DFT results

Crystal  Space group  Functional  Average Sc 2p3/2 binding energy (core-hole method) [eV]  Range of Sc 2p3/2 core-level binding energies across sites [eV]
Sc6Co2In  Immm  r²SCAN, with a core hole  398.38  0.27